Computed values

AlC₂Fe₆In [Fm3̄m]; GGA-PBEsol (remark: doubtful); density of states within about 0.4 eV of the Fermi level: 0.976 states/eV per atom; shear modulus (Hill average): 108.8 GPa; Young's modulus (Hill average): 284.0 GPa; largest spin moment on one atom: 1.018 μB; Poisson's ratio (Hill average): 0.306; longitudinal speed of sound in a polycrystal: 7.050 km/s
Al₂TaTi [P2/m], Sn_{Al} (next to 6 Al, 2 Ta and 4 Ti), site fraction 1/18; GGA-PBE; density of states within about 0.4 eV of the Fermi level: 0.871 states/eV per atom
α-MoSi₂ [I4/mmm], Ta_{Mo}, x_Ta = 20%; LDA; density of states within about 0.4 eV of the Fermi level: 0.227 states/eV per atom
HfN₃TiZr [P3m1], neutral Nᵢ, 24-atom supercell at +1.5% (0001) epitaxial strain; LDA; density of states within about 0.4 eV of the Fermi level: 0.319 states/eV per atom
PtY₂Zn [P4/mmm], Al_{Zn}, site fraction 1/8; GGA-PBE; density of states within about 0.4 eV of the Fermi level: 0.605 states/eV per atom
AlRhTh [P31m]; r²SCAN+SOC; density of states within about 0.4 eV of the Fermi level: 0.603 states/eV per atom
Hf5ZrGa2N2 [Cm]; GGA-PBEsol; density of states within about 0.4 eV of the Fermi level: 0.507 states/eV per atom
Nb₂SSe₃ [P3m1], P_{S}, site fraction 1/4; PBE+D2; density of states within about 0.4 eV of the Fermi level: 0.627 states/eV per atom
C₂NbSi [P3m1], neutral Si_{Nb}, simulation box of 36 atoms; GGA-PBEsol; density of states within about 0.4 eV of the Fermi level: 0.368 states/eV per atom
C₂GeSi₃ [P3m1], As_{Ge}, site fraction 1/4; PBE+D3(BJ); density of states within about 0.4 eV of the Fermi level: 0.201 states/eV per atom
Pt₂S₂SeTe [Pm]; optB88-vdW; density of states within about 0.4 eV of the Fermi level: 0.259 states/eV per atom
AlBMo MAB phase [Cmcm], neutral v_{Mo}, simulation box of 30 atoms; AM05; density of states within about 0.4 eV of the Fermi level: 0.312 states/eV per atom